Calculated properties

tetragonal Sc2ZrAl5 in No. 139 | r2SCAN meta-GGA | unit-cell parameter a 4.104 angstrom | cell length c 17.19 angstrom